Computed values

1. TiO2 in the rutile structure with Ti partially replaced by Sr and Ta (1 and 2, respectively, in 16 formula units), most favorable arrangement found, P1 symmetry, no external stress: r²SCAN+rVV10 (remark: not checked against measurements; the rutile cell can't hold a distortion that may lower it) oxygen character of the valence-band-edge states 0.98, Ti contribution to the conduction band minimum 0.88, O contribution to the conduction band minimum 0.06, Ta contribution to the conduction band minimum 0.06